[HSE06 on r²SCAN geometries] a-InGaZnO4 obtained at a quenching rate of 270 K ps⁻¹, Zn atom (neighbours O at 1.86, 1.88 and 1.89 Å; nearest metal Zn at 3.09 Å; 2.22 Å from the defect) at an O vacancy (charge +2; the missing O was bonded to 1 Ga and 2 Zn; nearest metals Zn at 2.2 Å, Zn at 2.4 Å, Ga at 2.5 Å, Ga at 2.7 Å and Ga at 2.7 Å) (remark: such values missed their lab check; a learned potential made the glass; includes a lasting rearrangement of the glass): C_Q(⁶⁷Zn) = 60.0 MHz, quadrupole asymmetry parameter η = 0.07